| compound | case | functional | remark | base-10 logarithm of the uptake rate on W(110) relative to SiO2 at 150 °C | base-10 logarithm of the uptake rate on W(110) relative to SiO2 at 250 °C | base-10 logarithm of the uptake rate on W(110) relative to SiO2 at 350 °C |
|---|---|---|---|---|---|---|
| pair of bare W(110) and, as its reference, amorphous SiO2 with 4.1 OH/nm² | initial uptake of AlCl3 with no inhibitor, gas-phase precursor at a pressure of 10 Pa | transition-state theory on optB88-vdW//r2SCAN+rVV10 (no better than guessing on published processes) | r2SCAN+rVV10 missed its lab check on sticking probabilities; first steps on ideal surfaces, not a film's selectivity; one patch of a glass that a learned potential made; the reference surface relaxed to a lower form; the slab has a lower form; this approach missed its lab check on selectivity; uptake on SiO2 may be too high; uptake on W(110) may be too high | 0.0 | 0.0 | 0.0 |